Task: estimate the r²SCAN+rVV10 on rev-vdW-DF2 geometries result for an ordered monolayer of the phosphonic acid C11H26NO3P (R-PO(OH)2 → RPO3H* + H*, R = 11-aminoundecyl, H* on a surface anion) on bare rutile TiO2(110) (remark: this kind of calculation missed its lab check; sensitive to the slab's thickness; at one density or more, not every molecule is bonded to the surface; at one density or more, protons moved, so the layer isn't quite the equation's product).
Answer: coverage Γ of lowest E per molecule (tested at 2.61, 3.49 and 5.23) 2.61 molecules/nm²

Q: What does BEEF-vdW on rev-vdW-DF2 geometries give for an ordered monolayer of the phosphonic acid C6H7O3P (R-PO(OH)2 → RPO3H* + H*, R = phenyl, H* on a surface anion) on bare rutile GeO2(110) (remark: this kind of calculation missed its lab check; sensitive to the slab's thickness; at one density or more, not every molecule is bonded to the surface; at one density or more, protons moved, so the layer isn't quite the equation's product; at one density or more, a proton has passed between the heads, so the equation gives their average form)?
A: The coverage Γ of lowest E per molecule (tested at 2.8, 3.74 and 4.2) is 2.80 molecules/nm².

Task: estimate the optB88-vdW on rev-vdW-DF2 geometries result for an ordered monolayer of the carboxylic acid C5H10O2 (R-COOH → RCOO* + H*, R = butyl, H* on a surface anion) on bare rutile SnO2(110) (remark: this kind of calculation missed its lab check; sensitive to the slab's thickness; at one density or more, not every molecule is bonded to the surface; at one density or more, protons moved, so the layer isn't quite the equation's product).
Answer: coverage Γ of lowest E per molecule (tested at 2.33, 3.11 and 4.66) 2.33 molecules/nm²

Q: What does optB88-vdW on rev-vdW-DF2 geometries give for an ordered monolayer of the carboxylic acid C13H26O2 (R-COOH → RCOO* + ½ H2, R = dodecyl) on bare Ni(111) (remark: this kind of calculation missed its lab check)?
A: The coverage Γ of lowest E per molecule (tested at 3.85, 4.81 and 5.5) is 4.81 molecules/nm².